At the rev-vdW-DF2 level, SiH<sub>2</sub>CH<sub>3</sub>/CoSi<sub>2</sub>(111) (Si-terminated) with 3.4 EtCp/nm² preadsorbed (A = 1.49 nm²) (remark: the layer has a lower arrangement that the search missed) shows a net Bader charge on the adsorbate of -0.19 e, a work function change on adsorption of 0.02 eV and a highest harmonic wavenumber of the adsorbate of 3045 cm-1.
At the rev-vdW-DF2 level, adsorbed MoCl<sub>4</sub> on tetragonal MoSi<sub>2</sub>(112) (Si termination, 7.3 H/nm² preadsorbed) (A = 1.24 nm²) shows a net Bader charge on the adsorbate of -1.13 e, a work function change on adsorption of 0.41 eV and a highest harmonic wavenumber of the adsorbate of 375 cm-1.
According to rev-vdW-DF2, SiH3SiHSiH3 adsorbed on Co/Si-terminated CoSi(100) precovered with 1.3 iPr-amd per nm² (1.56 nm² cell, iPr-amd: N,N'-diisopropylacetamidinate) has a net Bader charge on the adsorbate of -0.12 e, a work function change on adsorption of 0.10 eV and a highest harmonic wavenumber of the adsorbate of 2175 cm-1.
At the rev-vdW-DF2 level, Sc(Me-amd)Cp2 adsorbed on Al/Sc-terminated Al3Sc(111) precovered with 2.5 CH3CH(CH2)CH3 per nm² (2.03 nm² cell, Me-amd: N,N'-dimethylacetamidinate) shows a net Bader charge on the adsorbate of -0.13 e, a work function change on adsorption of -0.43 eV and a highest harmonic wavenumber of the adsorbate of 3152 cm-1.
According to rev-vdW-DF2, Ni(dmap) adsorbed on Ni/Si-terminated NiSi(111) precovered with 10.4 O per nm² (1.16 nm² cell, dmap: 1-dimethylamino-2-propoxide) (remark: the surface itself rearranges; the layer rearranges into a lower form than its reference; the layer has a lower arrangement that the search missed; the search may have missed a lower arrangement of the layer; may include a further rebuilding of the surface) has a net Bader charge on the adsorbate of -0.85 e, a work function change on adsorption of -1.48 eV and a highest harmonic wavenumber of the adsorbate of 3072 cm-1.
At the rev-vdW-DF2 level, NH<sub>3</sub>/Ru(0001) (methylcyclopentadienyl precoverage 1.9 nm⁻²) (A = 1.59 nm²) shows a net Bader charge on the adsorbate of 0.09 e, a work function change on adsorption of -0.30 eV and a highest harmonic wavenumber of the adsorbate of 3424 cm-1.
At the rev-vdW-DF2 level, atomic Al adsorbed on Al/Rh-terminated RhAl(110) precovered with 4.9 AlCl per nm² (A = 1.01 nm²) shows a net Bader charge on the adsorbate of 1.38 e, a work function change on adsorption of -0.44 eV and a highest harmonic wavenumber of the adsorbate of 304 cm-1.
At the rev-vdW-DF2 level, CH<sub>3</sub>CHOH adsorbed on I-precovered Mo(110) with 5.3 I atoms per nm² (A = 1.12 nm²) (remark: the layer rearranges into a higher form than its reference, and a lower one may exist) shows a net Bader charge on the adsorbate of -0.52 e, a work function change on adsorption of -0.19 eV and a highest harmonic wavenumber of the adsorbate of 3464 cm-1.
At the r2SCAN+rVV10 level, Ta(NtBu)(NEt2)3 adsorbed on bare Pt(111) (coverage 0.60 per nm², intact) shows a net Bader charge on the adsorbate of 0.65 e and a work function change on adsorption of -1.59 eV.
According to rev-vdW-DF2, Hf(HN(CH3)2)(N(CH3)2)2N adsorbed on Hf/N-terminated HfN(100) has a net Bader charge on the adsorbate of -0.90 e, a work function change on adsorption (one adsorbate per 1.54 nm²) of -0.60 eV and a highest harmonic wavenumber of the adsorbate of 3339 cm-1.
According to r2SCAN+rVV10, CF2 adsorbed on AlN(10-10), with one F on each top Al and one H on each top N (coverage 1.08 per nm², intact) (remark: at best metastable, as a reacted form is lower in r2SCAN+rVV10) has a net Bader charge on the adsorbate of 0.03 e and a vacuum level shift on adsorption of -0.38 eV.
According to rev-vdW-DF2, N<sub>2</sub>H<sub>4</sub> adsorbed on Rh(111) precovered with 1.3 hfac per nm² (1.57 nm² cell, hfac: hexafluoroacetylacetonate) has a net Bader charge on the adsorbate of 0.38 e, a work function change on adsorption of -0.65 eV and a highest harmonic wavenumber of the adsorbate of 3400 cm-1.